Simulation summary

| formula | case | theory | remark | nearest-neighbour C–O distance, charge state +6 [angstrom] | off-center distance of the C dopant, charge state +6 [angstrom] |
|---|---|---|---|---|---|
| normal spinel magnesium aluminum oxide | C_O | HSE06 | this charge state isn't settled | 1.27 | 2.57 |